{"formula": "intermetallic PuZnPd", "sg": "No. 74", "xc": "DFT-LDA", "remark": "doubtful: it includes the strain energy of another functional's geometry", "energy of formation [eV/atom]": -0.41}
{"formula": "intermetallic Mg3TiRh4", "sg": "No. 166", "xc": "DFT-LDA", "remark": "doubtful: it includes the strain energy of another functional's geometry", "energy of formation [eV/atom]": -0.65}
{"formula": "TiVO4 (titanium vanadium oxide)", "sg": "No. 44", "case": "(010) surface, film thickness 5.6 Å", "xc": "PBEsol+SOC", "net moment [μB/atom]": 0.14}
{"formula": "PSc6Se2Te3", "sg": "No. 12", "case": "Y on the Sc site (site 2 of 2), sublattice concentration 1/18", "xc": "HSE", "density of states within about 0.4 eV of the Fermi level [states/eV per atom]": 0.344}
{"formula": "SrNiCuSi (strontium nickel copper silicide)", "sg": "No. 187", "case": "(11-20) surface, film thickness 6.1 Å", "xc": "HSE", "remark": "doubtful: it includes the strain energy of another functional's geometry", "surface energy [J/m2]": 1.16}
{"formula": "MoS2Se2W", "sg": "No. 187", "case": "neutral Mo antisite on the W site (next to 6 S), pure-element reservoirs, 36-atom supercell", "xc": "r2SCAN+D3(BJ)-ATM", "defect formation energy [eV]": -0.24}
{"formula": "AsSBr", "sg": "P21/m", "case": "sheet, 1 layer", "xc": "rVV10", "cleavage energy [J/m2]": 0.30}
{"formula": "BiLaO2Te (100) surface", "sg": "No. 107", "case": "film thickness 8.1 Å", "xc": "HSE", "calculated smallest direct gap [eV]": 2.074}
{"formula": "TaWMo3", "sg": "I4mm", "xc": "SevenNet-0 (machine-learned potential)", "energy of formation [eV/atom]": -0.12}
{"formula": "BeCdPb2As4", "sg": "C2", "xc": "r²SCAN", "calculated band gap [eV]": 0.00}
{"formula": "MgBi2O6 (magnesium bismuth oxide)", "sg": "No. 136", "case": "In on the Mg site, dopant: In, 12.5%", "xc": "r²SCAN", "lattice constant a [Å]": 4.859, "lattice constant c [Å]": 9.826, "mean distance from the doped site to its 6 nearest neighbours [Å]": 2.142, "change in volume per atom [%]": 1.349}
{"formula": "InBi", "sg": "P4/nmm", "case": "(101) surface, 13.8 Å film", "xc": "HSE", "remark": "doubtful", "density of states within about 0.2 eV of the Fermi level [states/eV per atom]": 0.273}
{"formula": "InGa2Al3P6 (indium gallium aluminum phosphide)", "sg": "No. 5", "xc": "HSE", "lattice constant a [Å]": 12.36, "lattice constant b [Å]": 5.545, "lattice constant c [Å]": 7.834, "density [g/cm³]": 3.393, "mean distance to the nearest neighbour [Å]": 2.380, "β of the conventional cell [°]": 108.2}
{"formula": "intermetallic Ti6V6Cr2Cu", "sg": "No. 69", "xc": "MACE-MPA-0 (machine-learned potential)", "elastic Debye temperature [K]": 301.1}
{"formula": "Ba3CrN3 (barium chromium nitride)", "sg": "No. 176", "xc": "r2SCAN+rVV10", "volume [Å³/atom]": 22.8}
{"formula": "intermetallic NbRhPtCu", "sg": "No. 119", "case": "Pd on the Rh site, sublattice concentration 1/8", "xc": "DFT-LDA", "remark": "doubtful: it includes the strain energy of another functional's geometry", "substitution energy [eV]": 0.11}
{"formula": "intermetallic Zr10Ga3Bi3", "sg": "No. 189", "xc": "TM", "density of states within about 0.4 eV of the Fermi level [states/eV per atom]": 0.655}
{"formula": "NbSnPtS6", "sg": "P3m1", "case": "Ta substituting for Pt, 1 in 4", "xc": "optB88-vdW", "remark": "doubtful: it includes the strain energy of another functional's geometry", "substitution energy [eV]": -1.43}
{"formula": "RaCd2P2", "sg": "P-3m1", "xc": "r2SCAN+SOC", "mean electron mass [m_e]": 0.10}
{"formula": "HfTa2C2", "sg": "Immm", "xc": "GGA-PBEsol", "remark": "without LO-TO splitting", "top optical phonon [cm-1]": 661}
{"formula": "intermetallic TaNi5 (100) surface", "sg": "No. 65", "case": "film thickness 7.2 Å", "xc": "r²SCAN", "density of states within about 0.2 eV of the Fermi level [states/eV per atom]": 0.865}
{"formula": "intermetallic Hf2NbAg", "sg": "No. 123", "xc": "SevenNet-l3i5 (machine-learned potential)", "remark": "doubtful: it relaxed to a cell whose proportions differ from the given one's by over 8%", "elastic constant C44 [GPa]": 48.67, "Poisson's ratio (Hill average)": 0.419}
{"formula": "Mg6ZnGa", "sg": "Fmmm", "case": "Sn substituting for Mg (next to 2 Ga, 8 Mg and 2 Zn), 1 in 24", "xc": "SG4", "remark": "doubtful: it includes the strain energy of another functional's geometry", "substitution energy [eV]": -0.32}
{"formula": "Al2AsIn3P4 (100) surface", "sg": "No. 5", "case": "film thickness 4.5 Å", "xc": "HSE", "remark": "doubtful: it includes the strain energy of another functional's geometry", "surface energy [J/m2]": 1.05}